MgCd2S2Se [Imm2], at 2 GPa by MN12-SX → calculated energy gap 2.42 eV
Ir$_3$PtGa$_4$ [P4/mmm, No. 123] by PBEsol → calculated energy gap 0.00 eV
PbCdSTe [P3m1, No. 156] by r²SCAN → calculated energy gap 1.09 eV
TeO$_2$ [C2, No. 5], -3% isotropic strain within the (100) plane by HISS → calculated energy gap 5.02 eV [expt.: unstrained TeO2 (amorphous): optical gap = 3.37 eV]
LiAlO$_2$ [I$\bar{4}$2d, No. 122] by OFR2 → calculated energy gap 5.23 eV
W$_3$Fe [Cmmm, No. 65] by LDA → calculated energy gap 0.00 eV
B2 CoGa [Pm-3m], +2% uniaxial strain along [001], other dimensions held by HSE06 → calculated energy gap 0.00 eV
InVO$_4$ [F$\bar{4}$3m, No. 216] by HSE06 → calculated energy gap 5.48 eV
Ir$_2$PdLi$_3$ [Cmmm, No. 65], with the lattice vectors of Ir$_2$PdZn$_3$ by r²SCAN+rVV10 → calculated energy gap 0.00 eV
Li$_2$LaYTe$_4$ [P2/m, No. 10] by AM05 → calculated energy gap 0.82 eV
Ti2TaCu3 [P2/m], on the lattice of Ti2TaAl3 by optB88-vdW → calculated energy gap 0.00 eV
CsBrF2 [Pnnm], at 4 GPa by DD-r²SCANH → calculated energy gap 7.21 eV
Sc6BiAs2Se3 [C2/m] by HSE06 → calculated energy gap 0.00 eV
kotulskite (PdTe) [P6$_3$/mmc, No. 194] by HSE12 → calculated energy gap 0.00 eV [expt.: band gap = 0 eV (NiAs type, a metal, no gap)]
Ba$_3$Sc$_4$O$_9$ [R$\bar{3}$, No. 148] by PBEsol (remark: doubtful: two programs disagree under PBEsol) → calculated energy gap 3.49 eV
SrZnCdF$_6$ [P312, No. 149], +1% isotropic strain within the (0001) plane by PBEsol → calculated energy gap 4.11 eV
TiSi$_2$C$_3$ [P3m1, No. 156], (10$\bar{1}$0) in-plane biaxial strain of +1%, no out-of-plane cell relaxation by HSE06 → calculated energy gap 1.85 eV
ZrMn$_4$Cu [F$\bar{4}$3m, No. 216] by HSE06 → calculated energy gap 0.00 eV
Ba$_4$SbICl$_4$ [Cm, No. 8], uniaxial [010] strain of +1.5%, laterally clamped by HSE06 → calculated energy gap 2.35 eV
CsRbAuSb [P2$_1$/m, No. 11] by SCAN+rVV10 → calculated energy gap 1.05 eV
TaIrSi [F$\bar{4}$3m, No. 216], -2.25% isotropic strain within the (001) plane by evGW0@r²SCAN → calculated energy gap 1.01 eV
Nb$_{10}$CoRh [C2/m, No. 12], -1.5% isotropic strain within the (100) plane by HSE06 → calculated energy gap 0.00 eV
Ra3BaO4 [Cmmm] by HISS+SOC → calculated energy gap 3.33 eV
Ba3Li2Zn [P4/mmm] by HSE06 → calculated energy gap 0.00 eV